PBE0-D3(BJ)//ωB97X-D3(BJ) predicts that the gas-phase reaction SiCl(CH3)3 + B(OH)(OSiH3)2 → Si(CH3)3(OB(OSiH3)2) + HCl (second reactant: a molecular model of boron's hydroxyl; surface modeled: silica) (remark: not checked against measurements) has a ΔH of reaction at 298 K of 1.4 kJ/mol. PBEsol on r2SCAN geometries predicts that vacancy-mediated Ru diffusion in titanium(III) nitride (TiN) (Fm-3m) (on N's site, paired with a vacancy of N) (remark: the same calculation in r2SCAN missed its lab check) has a Q at fixed vacancy concentration of 2.67 eV. r2SCAN+rVV10 gives tetragonal (P42/nmc) Hf0.5Zr0.5O2 with La on 3.12% of the cation sites and F on 1.56% of the anion sites (stress-free, one quasi-random Zr16Hf15LaO63F cell) an ECN of O of 3.3, a mean bond length around O of 2.149 Å, an ECN of F of 2.8 and a mean bond length around F of 2.204 Å. transition-state theory on r2SCAN+rVV10 gives the reaction SiH3CH3(g) → SiH2CH3* + H* (dissociative adsorption) at neighbouring atoms of two dimers in one row (bare Ge and bare Ge) on clean Ge(001) 2×1 (2.56 nm² cell) (remark: this method missed its lab check on barriers) a log10(rate/s⁻¹) per free site from the gas at 1 Torr, 300 °C of 0.6, a log10(rate/s⁻¹) per free site from the gas at 1 Torr, 400 °C of 0.8, a log10(rate/s⁻¹) per free site from the gas at 1 Torr, 500 °C of 1.0, a log₁₀ of the first-order rate constant for reaction from the adsorbed state, in s⁻¹, at 300 °C of 7.1, a log₁₀ of the first-order rate constant for reaction from the adsorbed state, in s⁻¹, at 400 °C of 7.8 and a log₁₀ of the first-order rate constant for reaction from the adsorbed state, in s⁻¹, at 500 °C of 8.4. HISS predicts that N_O in a-In2O3 (at an O site originally bonded to In at 2.12 Å, In at 2.13 Å, In at 2.26 Å, In at 2.36 Å) (remark: a learned potential made the glass; not checked against measurements, and a related check on crystals missed; one site in one model) has a (+1/−1) thermodynamic transition level below the conduction band edge of 1.00 eV and a (+1/−1) thermodynamic transition level above the valence band edge of 1.83 eV. HSE06 on r2SCAN geometries gives a Ga atom (bonded to 4 O; 3.67 Å from the defect) at interstitial H (charge -1; as H on metal; nearest metals Zn at 1.6 Å, Zn at 1.7 Å, In at 3.2 Å, In at 3.4 Å and Zn at 3.4 Å) in low-density amorphous InGaZnO4 (5.53 g/cm³) (remark: such values missed their lab check; a learned potential made the glass; usually not the lowest form at this charge) a ⁷¹Ga C_Q of -24.2 MHz. r2SCAN+rVV10//rev-vdW-DF2 gives Al(hfac)Cl2 adsorbed on Al-terminated θ-CuAl2(001) (hfac: hexafluoroacetylacetonate) (remark: the same calculation in rev-vdW-DF2 missed its lab check) a binding energy to the surface (negative if bound) of -2.72 eV and a formation energy (against Al(s), HCl(g), H2O(g), CH4(g), HF(g) and H2(g)) of 3.65 eV. DFT (PBEsol) gives antisite disorder in HfAl (Cmcm) (long-range order parameter 0.75, where 1 is ordered and 0 random) (remark: a cell changed shape, which a film might not allow) a shortest Al–Al distance of 2.56 Å, a minimum Al–Hf nearest-neighbor distance of 2.70 Å and a shortest Hf–Hf distance of 2.72 Å. ωB97M-V//ωB97X-D3(BJ) gives the gas-phase dissociative ionization e⁻ + SiCl3(OSiMe3) → SiCl3 + OSiMe3⁺ (rearranged) + 2 e⁻ (remark: not checked against measurements) a thermodynamic energy threshold E_thr at 0 K of 11.87 eV. a mean-field microkinetic model on r2SCAN+rVV10//rev-vdW-DF2 (worse than guessing on published processes) gives thermal ALD of Rh on Rh(111) from Rh(MeCp)(chd), then H2O (doses: 10 Pa for 2 s then 100 Pa for 10 s, with 5 s purges, chd: 1,3-cyclohexadiene) (remark: this model missed its lab check; the model has no sink for the precursor's carbon, so any that stays limits growth; the slab's lower magnetic state isn't used) a minimum ALD-window substrate temperature (50–400 °C scanned) of 375 °C. harmonic transition-state theory on rev-vdW-DF2 predicts that the reaction Ti(N(CH3)2)4* → Ti(N(CH3)2)3* + N(CH3)2* on Si-terminated C54-TiSi2(111) precovered with 17.6 Ti per nm² (1.82 nm² cell) (remark: this method missed its lab check on clean surfaces' barriers; the program warned about an electronic state; the barrier may be too high, as the path starts above the reactants' lowest state; may be too fast, as any rise to the separated fragments isn't counted) has a 200 °C forward rate constant, log10(k/s⁻¹) of 8.8, a 300 °C forward rate constant, log10(k/s⁻¹) of 9.3 and a 400 °C forward rate constant, log10(k/s⁻¹) of 9.7. r2SCAN meta-GGA predicts that t-phase (P42/nmc) HfO2 containing 6.25 at.% Al on a cation basis and compensating V_O on 1.56% of the O sites, with Al successively filling adjacent cation planes parallel to (001) of the polar phase (stress-free, Hf30Al2O63 cell) (remark: the same calculation in r2SCAN+rVV10 missed its lab check; the tetragonal cell is distorted, and is tetragonal only on average) has an energy difference from the polar Pca2_1 phase, E − E(Pca2_1) of 18.9 meV per formula unit. ωB97M-V//ωB97X-D3(BJ) predicts that gaseous n-C4H10 (name: butane) has an IE_v of 11.34 eV and an adiabatic ionization energy (AIE) of 10.13 eV. ωB97M-V/SMD//B3LYP-D4 gives the second intermediate in the aqueous cleavage of the Si-O bond of Si(CH2SiH3)(OH)2-OSiH3 (a cluster model of a low-k film or a silane's monolayer) by HF2⁻ (3 further explicit waters, etchant at 1 mol/L, associative path; at this point: adduct) a Si-O Wiberg bond order (bond to the leaving group) of 0.52, a q_IAO(central Si) of 1.80 e, an intrinsic atomic orbital (IAO) charge of the departing oxygen of -1.02 e and a Wiberg bond order of the new Si–F bond of 0.41. r2SCAN+rVV10 predicts that the reaction Al* + 3 F* + NH3(g) → Al vacancy + AlF3(NH3)(g) at a top Al atom (originally bonded to 2 O and 2 F) on amorphous Al2O3 with 7.2 F per nm² (1.11 nm² cell) (remark: not checked against measurements; one patch of a glass that a learned potential made; the surface is metastable, as it has a lower form) has a ΔE_rxn per atom removed (overall reaction) of 1.45 eV. harmonic transition-state theory on optB88-vdW//rev-vdW-DF2 gives TiF* → Ti* + F* on Al-terminated Al3Ti(110) (remark: the same calculation in rev-vdW-DF2 missed its lab check on barriers) a 200 °C forward rate constant, log10(k/s⁻¹) of 1.6, a 300 °C forward rate constant, log10(k/s⁻¹) of 3.5, a 400 °C forward rate constant, log10(k/s⁻¹) of 4.8 and a log10 of the reverse reaction rate per site in s⁻¹ at unit coverages and 300 °C of 11.2. PBEsol on r2SCAN+rVV10 geometries predicts that a free-standing (101) film of 7 cation layers cut from polar orthorhombic (Pca21) Hf0.5Zr0.5O2 (polar axis c, Hf and Zr in alternate planes, bare) (remark: not checked against measurements; includes the effect of the field from its faces' net charge) has a slab energy in excess of the bulk crystal divided by the total area of both surfaces of 1.810 J m⁻² and a ΔE vs. bulk monoclinic (P21/c) of 649.2 meV per cation. transition-state theory on ωB97M-V//PBE0-D3(BJ) gives the gas-phase reaction Ta(NEtMe)5 → TaH(NEtMe)4 + MeN=CHMe (remark: not checked against measurements) a log10(k∞/s⁻¹) at 200 °C of -4.3, a log10(k∞/s⁻¹) at 300 °C of -1.2 and a log10(k∞/s⁻¹) at 400 °C of 1.0. rev-vdW-DF2 gives the reaction CH2NH2* → CH2NH* + H* on Ru(10-11) (remark: this method missed its lab check) a barrier height from the adsorbed reactant to the transition state of 0.80 eV. HSE06 hybrid DFT predicts that the P21/c monoclinic phase of HfO2 with Al dopants on 3.12% of cation sites and V co-dopants on 3.12% (stress-free, one quasi-random Hf30AlVO64 cell) (remark: not checked against measurements) has a smallest of the three pseudocubic lattice parameters of 5.112 Å, an intermediate edge length of the pseudocubic cell of 5.127 Å and a longest pseudocubic lattice constant of 5.318 Å. r2SCAN+rVV10 predicts that the band of the bend of CH bonded to three C (mixed with the motion of the slab's own bonds; 8 modes per cell) at the reacting site after the step C-H* + MoO2Cl2 → C-MoO2Cl* + HCl on diamond(111) with each topmost C atom bonded to one H atom (0.9 nm² cell) (remark: not checked against measurements; the product may have lower forms) has an I_IR per cell (E ⊥ surface) of 2.0 km/mol. PBEsol on r2SCAN geometries predicts that Ag migration by the interstitial mechanism in Ta (Im-3m) (remark: not checked against measurements) has a transition-state solution energy of Ag, highest saddle, vs. elemental bulk Ag of 5.60 eV. B2GP-PLYP-D3(BJ)//ωB97X-D3(BJ) predicts that the gas-phase dissociative electron attachment e⁻ + HfCpMe → HfCp⁻ + CH3 (remark: not checked against measurements; spin-contaminated) has a thermodynamic energy threshold E_thr at 0 K of 2.79 eV. PBEsol on r2SCAN geometries predicts that Ni in solid solution in ruthenium monoaluminide (RuAl) (Pm-3m) (rich limits set by the pure elements or spontaneous vacancies, ignoring other compounds) (remark: the same calculation in r2SCAN missed its lab check) has an equilibrium activation energy for diffusion by the Ru vacancy mechanism, relative to its most stable site (Ru-rich limit) of 4.11 eV and a Q (V_Ru mechanism, equilibrium, Al-rich, from the most stable site) of 2.86 eV.